When the Ne–W pair (neutral atoms, isolated) (zero of energy at infinitely separated atoms, lowest electronic state obtained) is calculated with scalar-relativistic Hartree-Fock (remark: not checked against measurements), the interaction energy at a separation of 0.6 Å is 589.4 eV and the interaction energy at a separation of 0.7 Å is 333.5 eV.
When NiSi-on-NiSi(111) thermal ALD (Ni/Si-terminated surface) with Ni(iPr-dad)2 in the first half-cycle and SiH4 in the second (doses: 10 Pa for 2 s then 100 Pa for 10 s, with 5 s purges, iPr-dad: 1,4-diisopropyl-1,4-diazabutadiene) is calculated with a mean-field microkinetic model on r2SCAN+rVV10//rev-vdW-DF2 (worse than guessing on published processes) (remark: this model missed its lab check; growth from the precursor alone may be false; the model has no sink for the precursor's carbon, so any that stays limits growth; no growth of NiSi, with solid Si3N4 favoured; that may be false, as this functional puts deposition too far uphill; not yet steady), the net Ni growth per cycle at 100 °C is 0.00 atoms/nm² and the net Si growth per cycle at 100 °C is 0.00 atoms/nm².
When Sn–O bond cleavage in Sn(CH3)(OH)2-OSn(OH)2CH3 (tin-oxo photoresist cluster model) by NH3 in aqueous solution (explicit solvation by 3 further H2O, 1 mol dm⁻³ etchant, mechanism in which the metal first coordinates the new ligand) is calculated with LC-ωPBE-D3(BJ)/SMD//B3LYP-D4 (remark: this method missed its lab check; includes the metal's uptake of water; the metal may hold too few waters; forms with a further bridge, which can be much lower, were left out), the ΔG of the product complex vs. separated reactants (25 °C) is -9.0 kJ/mol.
When a Zn atom (bonded to 4 O at 1.92 to 2.02 Å) in In-Ga-Zn oxide (amorphous, 2:1:2 metal atomic ratio) (quenched structure 1, no defects) is calculated with DFT (r2SCAN) (remark: such values missed their lab check; a learned potential made the glass), the ⁶⁷Zn C_Q is 21.9 MHz and the asymmetry η_Q of the quadrupole coupling tensor is 0.15.
We ran DFT-LDA on wurtzite GaN co-doped with Zn (16.7% of cation sites) and Ti (16.7% of cation sites) ((0001) film, ε_xx = ε_yy = +2%, single SQS cell (Ga32Zn8Ti8N48)) (remark: not checked against measurements) and found that its unit-cell parameter a is 3.244 Å and its unit-cell parameter c is 5.064 Å.
When the reaction aniline → NHPh* + H* (by N-H scission, opening one of the surface's Si-N bonds) on β-Si3N4(0001) surface with OH and NH densities of 6.0 and 6.0 nm⁻², respectively (1.50 nm² supercell, gas pressure 10 Pa) is calculated with transition-state theory on ωB97M-V//r2SCAN+rVV10 (remark: r2SCAN+rVV10 missed its lab check on sticking probabilities; the product can fall back, so it assumes a further step that takes 1 s; the slab has a lower form; with estimated vibrations), the log10(r_net / s⁻¹) per site at 150 °C, competing reactions neglected is -26.2, the log10(r_net / s⁻¹) per site at 250 °C, competing reactions neglected is -23.6, the log10(r_net / s⁻¹) per site at 350 °C, competing reactions neglected is -22.1 and the log10(r_net / s⁻¹) per site at 450 °C, competing reactions neglected is -21.0.
When a pair made of a Ta-on-Hf substitution and an O interstitial in ordered Hf0.5Zr0.5O2 (space group Pc, #7) (polar orthorhombic phase, Hf and Zr in alternate (001) planes, charge +1, at a 3-fold site of O, C1 symmetry, local vibrational mode: the only one, mainly a stretch of O-O) is calculated with DFT (r2SCAN) (remark: its lab check passed, but had no case like this), the mode frequency (harmonic) is 952 cm-1, the ω_harm (¹⁶O→¹⁸O at defect O) is 930 cm-1 and the harmonic vibrational frequency with one ¹⁶O atom 1.44 Å from the defect's O replaced by ¹⁸O is 922 cm-1.
We ran rev-vdW-DF2//r2SCAN+rVV10 on the reaction Hf* + 4 F* + CH3COOH(g) → Hf vacancy + HfF3(CH3COO)(g) + HF(g) at a top Hf atom (originally bonded to 6 F) on HfF4(100) facet (periodic surface cell, 1.52 nm² in area) (remark: r2SCAN+rVV10 missed its lab check on which materials etch) and found that its overall reaction energy per removed atom is 2.82 eV.
We ran transition-state theory on ωB97M-V//r2SCAN+rVV10 on the reaction C3H9Si* + H2 → C3H10Si + H* at a full inhibitor layer of (dimethylamino)trimethylsilane (bound by SiMe3(NMe2) + H* → SiC3H9* + C2H7N; 2.8 per nm²) on amorphous SiO2 with 4.1 OH per nm² (1.45 nm² cell, gas at 10 Pa) (remark: r2SCAN+rVV10 missed its lab check on layers' densities and losses; one patch of a glass that a learned potential made; the slab has a lower form) and found that its Arrhenius activation energy E_a with the adsorbed state as initial state, T = 250 °C is 2.60 eV, its base-10 logarithm of the unimolecular rate constant from the adsorbed state in s⁻¹ at 250 °C is -16.0, its log10(k_rev/s⁻¹) at 250 °C is -4.2, its 250 °C desorption rate constant of the gaseous product, as log10(k/s⁻¹) is 12.8 and its log10 of the reaction probability at 250 °C is -27.6.
We ran DFT (r2SCAN) on one absorbed water molecule (undissociated or split into a hydroxyl pair) in amorphous InGaZnO4 at a reduced mass density of 5.53 g/cm³ (at a site beside a void where it rests at charge 0 as two hydroxyls, with O bonded to In at 2.14 Å, In at 2.21 Å, In at 2.26 Å, and O bonded to In at 2.14 Å, In at 2.20 Å, Fermi level at the conduction band minimum, against water vapour) (remark: a learned potential made the glass; not checked against measurements, and a related check on crystals missed; without dispersion; one site in one model) and found that its energy required to form the defect in charge state 0 is -1.64 eV.
We ran hybrid DFT (HSE06) on Al0.67Sc0.33N (wurtzite), B content 2.08% of cation sites (stress-free, Al31Sc16BN48 SQS supercell, one configuration) (remark: this method missed its lab check) and found that its calculated energy band gap (counting any defect levels) is 4.14 eV.
When the appearance of Rh⁺ from gas-phase RhO under electron impact (co-products: O + 2 e⁻) is calculated with CCSD(T)//ωB97X-D3(BJ) (remark: not checked against measurements; a large triples correction; an atom's spin-orbit lowering may be too small), the thermochemical threshold E_th(0 K) is 11.55 eV.